{"formula": "L12 Pt3Sn", "sg": "#221", "case": "Ca substitutional on Sn (CaSn), sublattice concentration 1/8", "xc": "OFR2", "density of states within about 0.4 eV of the Fermi level [states/eV per atom]": 0.429}